A substitutional thallium impurity at the indium site (site 2 of 2) in Y12In3Al (P4/mmm, No. 123) (1 in 6) was studied in DFT (PBEsol), where its substitutional energy equals 0.26 eV.